DFT results

0.7 µm of AlGaAs2, doped to 5e15 cm⁻³ was studied in GGA-PBEsol, where its formation energy relative to the binaries equals 4.4 meV per atom.